Simulation summary

Formula & Symmetry & System & Method & Result & expt. \\
\hline
PrPdIn & P-62m & - & r2SCAN+rVV10 & calculated density 8.63 g cm⁻³; energy relative to competing phases -50 meV/atom; density of states at the Fermi level 0.89 per eV per atom & - \\
Tl2AgScCl6 & C2/m & - & r2SCAN+rVV10 & calculated density 4.91 g cm⁻³; energy relative to competing phases 1 meV/atom; energy of cohesion 3.65 eV/atom & - \\
Ba$_{3}$Bi$_{2}$ThO$_{9}$ & P3c1 & no spin & r2SCAN meta-GGA & calculated density 7.74 g cm⁻³; energy of cohesion 5.35 eV/atom & - \\
NaCrTe$_{2}$ & P-3m1 & - & r2SCAN+rVV10 & calculated density 5.30 g cm⁻³; energy relative to competing phases -52 meV/atom; energy of cohesion 3.23 eV/atom & - \\
La2YBi3Te2 & I4/mmm & - & r2SCAN meta-GGA & calculated density 7.83 g cm⁻³; energy relative to competing phases 26 meV/atom; energy of cohesion 4.24 eV/atom; density of states at the Fermi level 0.22 per eV per atom & - \\
ZnIn$_{2}$Br$_{4}$ & P2$_{1}$ & - & r2SCAN+rVV10 & calculated density 4.62 g cm⁻³; energy relative to competing phases 9 meV/atom; energy of cohesion 2.69 eV/atom & - \\
Na$_{6}$SnSb & P-6m2 & - & DFT (PBEsol) & calculated density 2.64 g cm⁻³; density of states at the Fermi level 0.49 per eV per atom & - \\
Ge$_{3}$Te$_{2}$Br$_{2}$ & R-3m & - & r2SCAN+rVV10 & calculated density 5.44 g cm⁻³; energy relative to competing phases 60 meV/atom; energy of cohesion 3.10 eV/atom & - \\
ZrOF$_{2}$·2H$_{2}$O & Pnnm & - & r2SCAN+rVV10 & calculated density 2.96 g cm⁻³; energy relative to competing phases 68 meV/atom; energy of cohesion 4.74 eV/atom & - \\
La$_{2}$SiO$_{4}$Te & Pbcm & - & r2SCAN meta-GGA & calculated density 6.12 g cm⁻³; energy relative to competing phases -30 meV/atom; energy of cohesion 6.51 eV/atom & - \\
K$_{2}$NaInAs$_{2}$ & Ibam & - & r2SCAN+rVV10 & calculated density 3.53 g cm⁻³; energy relative to competing phases 8 meV/atom; energy of cohesion 2.61 eV/atom & K2NaInAs2 (orthorhombic): density 3.461 g/cm³ (calculated from X-ray cell) \\
ordered Na$_{0.5}$Li$_{1.5}$ZnCl$_{4}$ & P1 & - & r2SCAN+rVV10 & calculated density 2.29 g cm⁻³; energy of cohesion 3.22 eV/atom & - \\
Cs$_{3}$BAs$_{2}$ & C2/c & - & r2SCAN+rVV10 & calculated density 3.89 g cm⁻³; energy relative to competing phases 35 meV/atom; energy of cohesion 2.98 eV/atom & Cs3BAs2 (phase not stated): density 3.929 g/cm³ (monoclinic, calculated from X-ray cell) \\
TlAg$_{3}$Se$_{2}$ & C2/m & - & r2SCAN+rVV10 & calculated density 8.20 g cm⁻³; energy relative to competing phases 5 meV/atom; energy of cohesion 3.09 eV/atom & - \\
Zr2CBi2 & P-3m1 & - & r2SCAN+rVV10 & calculated density 9.01 g cm⁻³; energy relative to competing phases -28 meV/atom; energy of cohesion 5.63 eV/atom; density of states at the Fermi level 0.33 per eV per atom & - \\
K2PdP2 & Cmcm & - & r2SCAN+rVV10 & calculated density 3.10 g cm⁻³; energy of cohesion 3.09 eV/atom; density of states at the Fermi level 0.378 per eV per atom & density 3.142 g/cm³ (K2PdAs2 type, X-ray) \\